Calculated properties

Compound, Space group, Case, Theory, Result
LiY5Mo2O12, Cm, -, r2SCAN+U, V/N 13 Å3/atom
LiCu4FeO8, F-43m, "double counting: following, kelvin: 600", "PBEsol+DMFT at 600 K, paramagnetic", "DMFT gap in the paramagnetic phase 2.0 eV; largest long-time local moment (z component, paramagnetic DMFT) 4.7 Bohr magnetons; largest unscreened (instantaneous) local moment along one axis within DMFT 4.68 Bohr magnetons"